First-principles data

Crystal  Case  Functional  Result
third TS in the Zr-O bond-breaking reaction between HF2⁻(aq) and the ZrO2 model cluster Zr(OH)3-OZr(OH)3  3 further explicit waters, etchant at 1 mol/L, a path on which the metal first binds the new group; at this point: Zr-O forms and Zr-O breaks  B3LYP-D4/C-PCM  Zr-O distance (bond to the leaving group) 3.011 Å; magnitude of the imaginary frequency 88 cm-1; Zr-O distance (forming bond) 2.386 Å; angle between the forming bond and the bond to the leaving group 54 degrees
the second intermediate in the aqueous cleavage of the Zr-O bond of Zr(OSiH3)2(OH)-OSiH3 (a cluster model of a silicate of Zr) by HCl  3 further explicit waters, etchant at 1 mol/L, its parts already together, a path on which the metal first binds the new group; at this point: with the bond whole and a new group other than water on the metal  B3LYP-D4/C-PCM  Zr-O distance (bond to the leaving group) 2.313 Å; Zr-Cl distance (new bond) 2.569 Å; angle between the new bond and the bond to the leaving group 81 degrees